CdSnCl4 in P2/m by r2SCAN+rVV10 → electron mass within layers 0.50 m_e, electron density of states mass 1.3 m_e, effective density of conduction states at 300 K 3.9e+19 per cm³, distance to the next conduction band 0.25 eV, hole mass 2.0 m_e, hole mass within layers 1.5 m_e
titanous chloride in C2/m by r2SCAN+U+rVV10 → electron mass within layers 12 m_e, electron density of states mass 13 m_e, effective density of conduction states at 300 K 1.2e+21 per cm³, distance to the next conduction band of its spin 0.00 eV, hole mass 11 m_e, hole mass within layers 10 m_e
EuAl2Br8 in P2/c by r2SCAN+rVV10 → electron mass within layers 0.37 m_e, electron density of states mass 0.31 m_e, effective density of conduction states at 300 K 4.3e+18 per cm³, distance to the next conduction band of its spin 0.44 eV, distance to the conduction bottom of the other spin 0.14 eV, hole density of states mass 38 m_e
MoTe3 in P21/c by r2SCAN+rVV10 → electron mass within layers 0.76 m_e, electron density of states mass 1.1 m_e, effective density of conduction states at 300 K 3e+19 per cm³, distance to the next conduction band of its spin 0.27 eV, hole mass 2.3 m_e, hole mass within layers 1.7 m_e
RbTlZrS3 in P21/m by r2SCAN+rVV10 → electron mass within layers 0.98 m_e, electron density of states mass 3.6 m_e, effective density of conduction states at 300 K 1.7e+20 per cm³, distance to the next conduction band 0.22 eV, hole mass 0.74 m_e, hole mass within layers 1.4 m_e
chromous bromide in C2/m by r2SCAN+U+rVV10 → electron mass within layers 9.2 m_e, electron density of states mass 13 m_e, effective density of conduction states at 300 K 1.1e+21 per cm³, distance to the next conduction band of its spin 0.01 eV, hole mass 3.7 m_e, hole mass within layers 3.8 m_e
Bi2AlS4I in C2/m by r2SCAN+rVV10 → electron mass within layers 0.39 m_e, electron density of states mass 1.4 m_e, effective density of conduction states at 300 K 4.2e+19 per cm³, distance to the next conduction band 0.26 eV, hole mass 1.2 m_e, hole mass within layers 0.80 m_e
CuUCl6 in C2/m by r2SCAN+rVV10 → electron mass within layers 1.2 m_e, electron density of states mass 3.3 m_e, effective density of conduction states at 300 K 1.5e+20 per cm³, distance to the next conduction band of its spin 0.09 eV, distance to the conduction bottom of the other spin 0.49 eV, hole mass 2.0 m_e
C6H10MnN8O in P-1 by r2SCAN+rVV10 → electron mass within layers 4.6 m_e, electron density of states mass 3.7 m_e, effective density of conduction states at 300 K 1.8e+20 per cm³, distance to the next conduction band of its spin 0.25 eV, distance to the conduction bottom of the other spin 0.08 eV, hole mass 3.2 m_e
PbMn2I6 in C2/m by r2SCAN+U+rVV10 → electron mass within layers 0.97 m_e, electron density of states mass 2.1 m_e, effective density of conduction states at 300 K 7.7e+19 per cm³, distance to the next conduction band of its spin 0.00 eV, hole mass 1.2 m_e, hole mass within layers 1.3 m_e
NaH2SeI in Pmma by r2SCAN+rVV10 → electron mass within layers 0.40 m_e, electron density of states mass 0.36 m_e, effective density of conduction states at 300 K 5.4e+18 per cm³, distance to the next conduction band 0.49 eV, hole mass 1.1 m_e, hole mass within layers 2.0 m_e
Y[B(OH)4](SO4)·2H2O in P-1 by r2SCAN+rVV10 → electron mass within layers 0.61 m_e, electron density of states mass 0.59 m_e, effective density of conduction states at 300 K 1.1e+19 per cm³, distance to the next conduction band 0.44 eV, hole mass 6.7 m_e, hole mass within layers 4.8 m_e
C3H8O6P2Zn in P21/c by r2SCAN+rVV10 → electron mass within layers 0.99 m_e, electron density of states mass 0.83 m_e, effective density of conduction states at 300 K 1.9e+19 per cm³, distance to the next conduction band 0.00 eV, hole mass 2.4 m_e, hole mass within layers 1.6 m_e
Bi2O2(C4O4) in C2/m by r2SCAN+rVV10 → electron mass within layers 2.6 m_e, electron density of states mass 6.2 m_e, effective density of conduction states at 300 K 3.9e+20 per cm³, distance to the next conduction band 0.02 eV, hole mass 0.73 m_e, hole mass within layers 0.60 m_e
Co5(TeO3)4Cl2 in C2/c by r2SCAN+U+rVV10 → electron mass within layers 12 m_e, electron density of states mass 9.4 m_e, effective density of conduction states at 300 K 7.2e+20 per cm³, distance to the next conduction band of its spin 0.00 eV, hole mass 12 m_e, hole mass within layers 8.6 m_e
PdSeBr2 in P-1 by r2SCAN+rVV10 → electron mass within layers 0.71 m_e, electron density of states mass 1.1 m_e, effective density of conduction states at 300 K 3e+19 per cm³, distance to the next conduction band 0.01 eV, hole mass 1.3 m_e, hole mass within layers 1.5 m_e
PdPoBr2 in P21/m by r2SCAN+rVV10 → electron mass within layers 0.51 m_e, electron density of states mass 1.3 m_e, effective density of conduction states at 300 K 3.6e+19 per cm³, distance to the next conduction band 0.00 eV, hole mass 0.58 m_e, hole mass within layers 0.55 m_e
C15H10CdO6 in P2/c by r2SCAN+rVV10 → electron mass within layers 8.4 m_e, electron density of states mass 5.3 m_e, effective density of conduction states at 300 K 3e+20 per cm³, distance to the next conduction band 0.16 eV, hole mass 2.6 m_e, hole mass within layers 3.4 m_e
KNbOI4 in C2 by r2SCAN+rVV10 → electron mass within layers 1.1 m_e, electron density of states mass 2.3 m_e, effective density of conduction states at 300 K 8.7e+19 per cm³, distance to the next conduction band 0.95 eV, hole mass 1.0 m_e, hole mass within layers 0.74 m_e
CaMgBr4 in C2/m by r2SCAN+rVV10 → electron mass within layers 0.35 m_e, electron density of states mass 0.40 m_e, effective density of conduction states at 300 K 6.4e+18 per cm³, distance to the next conduction band 0.53 eV, hole mass 1.3 m_e, hole mass within layers 3.4 m_e
KH2SI in Pmma by r2SCAN+rVV10 → electron mass within layers 0.47 m_e, electron density of states mass 0.43 m_e, effective density of conduction states at 300 K 7.1e+18 per cm³, distance to the next conduction band 0.79 eV, hole mass 1.9 m_e, hole mass within layers 3.1 m_e
C5H9LiO2 in P21/c by r2SCAN+rVV10 → electron mass within layers 2.9 m_e, electron density of states mass 4.1 m_e, effective density of conduction states at 300 K 2.1e+20 per cm³, distance to the next conduction band 0.07 eV, hole mass 33 m_e, hole mass within layers 22 m_e
Tm(OH)2Cl in P21/m by r2SCAN+rVV10 → electron mass within layers 1.0 m_e, electron density of states mass 1.0 m_e, effective density of conduction states at 300 K 2.7e+19 per cm³, distance to the next conduction band 0.72 eV, hole mass 1.5 m_e, hole mass within layers 1.2 m_e
AgSbSBr2 in Cmcm by r2SCAN+rVV10 → electron mass within layers 0.22 m_e, electron density of states mass 0.66 m_e, effective density of conduction states at 300 K 1.3e+19 per cm³, distance to the next conduction band 0.84 eV, hole mass 0.95 m_e, hole mass within layers 1.1 m_e